Computed values

At the r2SCAN+rVV10 level, an individual platinum atom adsorbed on Si(111) whose outermost atoms are each terminated by one fluorine atom (remark: the adatom is metastable, as it's lower once it enters or rearranges the surface; it lies within the top layers, so is no ordinary adatom; an idealized termination) shows an adatom–Si bond length (shortest) at the most stable site of 2.39 Å, a height above the topmost atom of the clean surface at the most stable adsorption site of -1.67 Å and a Hirshfeld spin moment (absolute value) of the adsorbed atom at its global-minimum adsorption site of 0.00 μ_B.